First-principles data

r2SCAN+SOC predicts that Zr3Te2Se in R32 has a formation energy of -1.2 eV per atom.
vdW-DF gives Sr3MgO in Pm-3m a density of states within about 0.4 eV of the Fermi level of 0.683 states/eV per atom and a highest zone-centre vibration of the computed cell of 195.9 cm⁻¹.